DFT results

| crystal | space group | functional | result |
|---|---|---|---|
| In$_3$CuIr$_2$Mg$_3$ | #189 | DFT (r2SCAN) | ratio of absorption cross-section to particle volume for a small sphere suspended in water at wavelengths of 400 to 700 nm 19 μm²/μm³; ratio of absorption cross-section to particle volume for a small sphere suspended in water at wavelengths of 700 to 1350 nm 3.5 μm²/μm³ |
| Zn$_4$SrBa$_5$ | #123 | DFT (r2SCAN) | colour parameter L* 81; redness (a*) 0.00; colour coordinate b* -4; C*$_{ab}$ 4 |
| BaAgAuIn | R3m | DFT (r2SCAN) | colour parameter L* 80; redness (a*) -4; colour coordinate b* 20; C*$_{ab}$ 20 |
| Sc2PdGa3 | Fmmm | DFT (r2SCAN) | spectral reflectance R(λ) at 450 nm 45 %; spectral reflectance R(λ) at 550 nm 49 %; spectral reflectance R(λ) at 633 nm 55 %; spectral reflectance R(λ) at 650 nm 56 % |